Simulation summary

compound & symmetry & case & theory & remark & result \\
\hline
bixbyite In2O3 & Ia-3 & vacancy of In next to a vacancy of O, charge -1, on the In site with 6 O at 2.13 to 2.23 Å, atom: In with 6 O at 2.07 to 2.28 Å, 3.3 Å from the defect & HSE06 ΔSCF on r2SCAN geometries & such values missed their lab check, which had only other elements & ΔE$_{B}$(In 3d) relative to the same site in the perfect lattice -0.84 eV; In 3d BE shift referenced to the mean over In sites in the pristine host -0.88 eV \\
amorphous oxide with a metal composition of In:Ga:Zn = 1:3:2 & - & In atom (with a share of the trapped electrons; neighbours O at 2.23, 2.36 and 2.37 Å; nearest metal Ga at 3.01 Å; 3.85 Å from the defect) at interstitial H (charge -1; as a hydroxyl; nearest metals Ga at 2.4 Å, Ga at 2.5 Å, Ga at 2.5 Å, Ga at 2.7 Å and In at 3.3 Å) & HSE06 ΔSCF on r2SCAN geometries & not checked against measurements; a learned potential made the glass; it may ionize in a larger cell; metals trap two of the electrons, and in HSE06 such forms are almost never as stable as charge +1; without the cell's charged background, about 0.2 eV higher per unit of positive charge & E$_{B}$(In 3d) − ⟨E$_{B}$(In 3d, defect-free film)⟩ -0.94 eV \\
amorphous oxide with a metal composition of In:Ga:Zn = 2:1:1 & - & In atom (neighbours O at 2.05, 2.07, 2.07 and 2.10 Å; nearest metal Ga at 2.98 Å; 2.12 Å from the defect) at an O vacancy (charge +2; the missing O was bonded to 4 In; nearest metals In at 2.1 Å, In at 2.2 Å, In at 2.6 Å, In at 2.9 Å and In at 3.5 Å) & r2SCAN ΔSCF & not checked against measurements; a learned potential made the glass; without the cell's charged background, about 0.2 eV higher per unit of positive charge & E$_{B}$(In 3d) − ⟨E$_{B}$(In 3d, defect-free film)⟩ 0.25 eV \\
glassy InGaZnO$_{4}$ & - & In atom (neighbours O at 2.09, 2.10, 2.14 and 2.45 Å; H at 1.79 Å; nearest metal Ga at 3.14 Å; 1.79 Å from the defect) at interstitial H (charge -1; as H on metal; nearest metals In at 1.8 Å, Zn at 2.0 Å, Ga at 2.9 Å, Ga at 3.0 Å and Ga at 3.2 Å) & HSE06 ΔSCF on r2SCAN geometries & not checked against measurements; a learned potential made the glass; usually not the lowest form at this charge; includes a lasting rearrangement of the glass; without the cell's charged background, about 0.2 eV higher per unit of positive charge & E$_{B}$(In 3d) − ⟨E$_{B}$(In 3d, defect-free film)⟩ -0.13 eV \\
diamond cubic Si & Fd-3m & In on Si's site next to interstitial Cu, charge 0, atom: In with 4 Si at 2.50 to 2.60 Å and 1 Cu at 2.69 Å, part of the defect & HSE06 ΔSCF on r2SCAN geometries & such values missed their lab check, which had only other elements; one k-point can split like atoms by about 0.3 eV & In 3d core-level shift with respect to In_Si in the -1 charge state 0.51 eV \\
amorphous oxide with a metal composition of In:Ga:Zn = 3:1:2 & - & In atom (neighbours O at 2.09, 2.11, 2.12, 2.15 and 2.20 Å; nearest metal Zn at 3.01 Å; 2.45 Å from the defect) at an O vacancy (charge +2; the missing O was bonded to 2 In and 1 Ga; nearest metals In at 2.2 Å, In at 2.5 Å, Ga at 3.0 Å, Ga at 3.1 Å and In at 3.3 Å) & HSE06 ΔSCF on r2SCAN geometries & not checked against measurements; a learned potential made the glass; includes a lasting rearrangement of the glass; without the cell's charged background, about 0.2 eV higher per unit of positive charge & E$_{B}$(In 3d) − ⟨E$_{B}$(In 3d, defect-free film)⟩ 0.54 eV \\
amorphous oxide with a metal composition of In:Ga:Zn = 4:1:1 & - & In atom (neighbours O at 2.11, 2.11, 2.20, 2.21, 2.27 and 2.38 Å; nearest metal In at 3.30 Å; 2.59 Å from the defect) at interstitial H (charge +1; as a hydroxyl; nearest metals In at 2.3 Å, In at 2.6 Å, Zn at 2.6 Å, In at 2.6 Å and In at 2.8 Å) & LAK ΔSCF on r2SCAN geometries & not checked against measurements; a learned potential made the glass; without the cell's charged background, about 0.2 eV higher per unit of positive charge & E$_{B}$(In 3d) − ⟨E$_{B}$(In 3d, defect-free film)⟩ -0.20 eV \\
amorphous oxide with a metal composition of In:Ga:Zn = 2:1:3 & - & In atom (neighbours O at 2.05, 2.12, 2.13, 2.17 and 2.22 Å; nearest metal Zn at 2.92 Å; 2.35 Å from the defect) at an O vacancy (charge +2; the missing O was bonded to 2 In and 1 Zn; nearest metals Zn at 2.1 Å, In at 2.2 Å, In at 2.3 Å, In at 3.3 Å and Zn at 3.5 Å) & HSE06 ΔSCF on r2SCAN geometries & not checked against measurements; a learned potential made the glass; without the cell's charged background, about 0.2 eV higher per unit of positive charge & E$_{B}$(In 3d) − ⟨E$_{B}$(In 3d, defect-free film)⟩ -0.06 eV \\
a-InZnO (In:Zn = 2:1) & - & In atom (with a share of the trapped electrons; neighbours O at 2.13, 2.17, 2.29 and 2.42 Å; nearest metal Zn at 2.65 Å; 2.53 Å from the defect) at interstitial H (charge -1; as a hydroxyl; nearest metals In at 2.5 Å, Zn at 2.6 Å, In at 2.7 Å, In at 2.9 Å and In at 2.9 Å) & r2SCAN ΔSCF & not checked against measurements; a learned potential made the glass; it may ionize in a larger cell; metals trap two of the electrons, and in HSE06 such forms are almost never as stable as charge +1; includes a lasting rearrangement of the glass; without the cell's charged background, about 0.2 eV higher per unit of positive charge & E$_{B}$(In 3d) − ⟨E$_{B}$(In 3d, defect-free film)⟩ -0.27 eV \\
amorphous oxide with a metal composition of In:Ga:Zn = 2:1:2 & - & In atom (neighbours O at 2.03, 2.06, 2.08 and 2.08 Å; nearest metal Zn at 3.03 Å), no defects, quench #4 & HSE06 ΔSCF on r2SCAN geometries & not checked against measurements; a learned potential made the glass & E$_{B}$(In 3d) − ⟨E$_{B}$(In 3d, defect-free film)⟩ 0.16 eV \\
a-InGaO (In:Ga = 2:1) & - & In atom (with a share of the trapped electrons; neighbours O at 2.05, 2.25 and 2.35 Å; H at 2.23 Å; nearest metal In at 2.91 Å; 1.71 Å from the defect) at an O vacancy holding one H (charge -1; as H on metal; the missing O was bonded to 3 In and 1 Ga; nearest metals In at 1.7 Å, Ga at 2.2 Å, In at 2.2 Å, Ga at 2.5 Å and Ga at 3.5 Å) & r2SCAN ΔSCF & not checked against measurements; a learned potential made the glass; metals trap two of the electrons, and in HSE06 such forms are almost never as stable as charge +1; without the cell's charged background, about 0.2 eV higher per unit of positive charge & E$_{B}$(In 3d) − ⟨E$_{B}$(In 3d, defect-free film)⟩ -0.12 eV \\
a-InGaO (In:Ga = 1:1) & - & In atom (with a share of the trapped electrons; neighbours O at 2.06, 2.20, 2.32, 2.38 and 2.46 Å; nearest metal In at 2.96 Å; 2.99 Å from the defect) at interstitial H (charge -1; as a hydroxyl; nearest metals In at 2.4 Å, In at 2.5 Å, Ga at 2.8 Å, In at 2.9 Å and In at 3.0 Å) & r2SCAN ΔSCF & not checked against measurements; a learned potential made the glass; it may ionize in a larger cell; metals trap two of the electrons, and in HSE06 such forms are almost never as stable as charge +1; includes a lasting rearrangement of the glass; without the cell's charged background, about 0.2 eV higher per unit of positive charge & E$_{B}$(In 3d) − ⟨E$_{B}$(In 3d, defect-free film)⟩ -0.70 eV \\
amorphous Al$_{2}$O$_{3}$/amorphous InGaZn$_{4}$O$_{7}$ heterostructure & - & In atom (bonded to 6 O at 2.13 to 2.31 Å; 6.2 Å into the amorphous InGaZn4O7 from the interface) in a stack & PBEsol ΔSCF on HSE06 geometries & atoms' shifts narrowly missed their lab check; one small model of the interface & In 3d binding energy shift relative to the average inside the amorphous InGaZn$_{4}$O$_{7}$ -0.24 eV; initial-state (IS) term of the In 3d core-level shift (CLS) with the mean line inside the amorphous InGaZn$_{4}$O$_{7}$ taken as zero -0.25 eV; final-state (relaxation) component of the In 3d chemical shift referenced to the mean peak position inside the amorphous InGaZn$_{4}$O$_{7}$ 0.01 eV \\
amorphous oxide with a metal composition of In:Ga:Zn = 5:1:3 & - & In atom (neighbours O at 2.09, 2.10, 2.18, 2.27, 2.33 and 2.40 Å; nearest metal Zn at 3.08 Å), no defects, quench #4 & r2SCAN ΔSCF & not checked against measurements; a learned potential made the glass & E$_{B}$(In 3d) − ⟨E$_{B}$(In 3d, defect-free film)⟩ -0.22 eV \\
a-SiO$_{2}$/a-InGaZnO$_{4}$ stack (model 2) & - & In atom (bonded to 5 O at 2.12 to 2.19 Å and 1 F at 2.36 Å; bonded to the added F; 1.8 Å into the amorphous InGaZnO4 from the interface) at an O vacancy with added 2 F (charge 0; 1.5 Å into the amorphous InGaZnO4 from the interface) in a stack & r2SCAN ΔSCF on HSE06 geometries & atoms' shifts narrowly missed their lab check; one small model of the interface; includes a wider rearrangement of the stack & ΔE$_{B}$(In 3d) relative to the same atom in the defect-free system 0.64 eV \\
amorphous In-Ga oxide (In:Ga = 3:1) & - & In atom (with a share of the trapped electrons; neighbours O at 2.08, 2.11, 2.29 and 2.32 Å; nearest metal In at 2.84 Å; 2.73 Å from the defect) at interstitial H (charge -1; as a hydroxyl; nearest metals In at 2.6 Å, In at 2.6 Å, In at 2.7 Å, Ga at 2.8 Å and Ga at 2.9 Å) & LAK ΔSCF on r2SCAN geometries & not checked against measurements; a learned potential made the glass; it may ionize in a larger cell; metals trap two of the electrons, and in HSE06 such forms are almost never as stable as charge +1; without the cell's charged background, about 0.2 eV higher per unit of positive charge & E$_{B}$(In 3d) − ⟨E$_{B}$(In 3d, defect-free film)⟩ -0.08 eV \\
a-InZnO (In:Zn = 1:1) & - & In atom (neighbours O at 2.11, 2.16, 2.26, 2.30 and 2.38 Å; H at 1.86 Å; nearest metal Zn at 3.18 Å; 1.86 Å from the defect) at an O vacancy holding one H (charge +1; as H on metal; the missing O was bonded to 4 In; nearest metals In at 2.1 Å, In at 2.2 Å, In at 2.8 Å, Zn at 3.2 Å and In at 3.2 Å) & LAK ΔSCF on r2SCAN geometries & not checked against measurements; a learned potential made the glass; includes a lasting rearrangement of the glass; without the cell's charged background, about 0.2 eV higher per unit of positive charge & E$_{B}$(In 3d) − ⟨E$_{B}$(In 3d, defect-free film)⟩ -0.10 eV \\
amorphous In-Zn oxide (In:Zn = 5:1) & - & In atom (neighbours O at 1.97, 2.00, 2.03 and 2.22 Å; nearest metal In at 3.00 Å; 2.42 Å from the defect) at an O vacancy (charge +2; the missing O was bonded to 1 In and 2 Zn; nearest metals In at 2.4 Å, Zn at 2.4 Å, Zn at 2.7 Å, In at 3.6 Å and In at 3.7 Å) & LAK ΔSCF on r2SCAN geometries & not checked against measurements; a learned potential made the glass; without the cell's charged background, about 0.2 eV higher per unit of positive charge & E$_{B}$(In 3d) − ⟨E$_{B}$(In 3d, defect-free film)⟩ 0.47 eV \\
amorphous oxide with a metal composition of In:Ga:Zn = 4:2:3 & - & In atom (with a share of the trapped electrons; neighbours O at 2.09, 2.16 and 2.33 Å; nearest metal Zn at 2.63 Å; 4.2 Å from the defect) at interstitial H (charge -1; as a hydroxyl; nearest metals Ga at 2.2 Å, Zn at 2.2 Å, Ga at 2.5 Å, Zn at 2.6 Å and In at 3.1 Å) & LAK ΔSCF on r2SCAN geometries & not checked against measurements; a learned potential made the glass; metals trap two of the electrons, and in HSE06 such forms are almost never as stable as charge +1; includes a lasting rearrangement of the glass; without the cell's charged background, about 0.2 eV higher per unit of positive charge & E$_{B}$(In 3d) − ⟨E$_{B}$(In 3d, defect-free film)⟩ 0.10 eV \\
amorphous Al2O3 on amorphous InGaZnO4 & - & In atom (bonded to 5 O at 2.12 to 2.35 Å and 1 N at 2.26 Å; bonded to the added N; 1.0 Å into the amorphous InGaZnO4 from the interface) at an O vacancy with added NH (charge +2; 1.4 Å into the amorphous InGaZnO4 from the interface) in a stack & r2SCAN ΔSCF on HSE06 geometries & atoms' shifts narrowly missed their lab check; one small model of the interface; includes a wider rearrangement of the stack; the passivant doesn't stay bonded at the defect & ΔE$_{B}$(In 3d) relative to the same atom in the defect-free system 0.25 eV \\
epitaxial In$_{0.5}$Ga$_{0.5}$As constrained to the in-plane lattice of its InP(001) substrate & - & In atom (bonded to 2 P at 2.55 Å and 2 As at 2.62 Å; 0.8 Å into the InP from the interface) in a stack & r2SCAN ΔSCF on HSE06 geometries & atoms' shifts narrowly missed their lab check; one small model of the interface; the alloy is an ordered stand-in; includes this model's interface dipole & In 3d core-level shift with respect to the mean binding energy in the In$_{0.5}$Ga$_{0.5}$As interior 0.07 eV \\
amorphous oxide with a metal composition of In:Ga:Zn = 10:1:1 & - & In atom (with a share of the trapped electrons; neighbours O at 2.08, 2.09, 2.18 and 2.25 Å; nearest metal In at 3.03 Å; 5.25 Å from the defect) at interstitial H (charge -1; as a hydroxyl; nearest metals In at 2.6 Å, In at 2.6 Å, In at 2.8 Å, In at 2.9 Å and In at 3.0 Å) & LAK ΔSCF on r2SCAN geometries & not checked against measurements; a learned potential made the glass; it may ionize in a larger cell; metals trap two of the electrons, and in HSE06 such forms are almost never as stable as charge +1; includes a lasting rearrangement of the glass; without the cell's charged background, about 0.2 eV higher per unit of positive charge & E$_{B}$(In 3d) − ⟨E$_{B}$(In 3d, defect-free film)⟩ -0.17 eV \\
Al$_{2}$O$_{3}$/cation-terminated In$_{0.5}$Ga$_{0.5}$As(001) & - & In atom (bonded to 3 As at 2.68 to 2.75 Å and 1 In at 3.07 Å; 2.1 Å from the defect's centre; 6.8 Å into the In0.5Ga0.5As from the interface) at an As vacancy (charge +1; 7.9 Å into the In0.5Ga0.5As from the interface) in a stack & HSE06 ΔSCF & atoms' shifts narrowly missed their lab check; one small model of the interface; the alloy is an ordered stand-in & ΔE$_{B}$(In 3d) relative to the same atom in the defect-free system 0.20 eV \\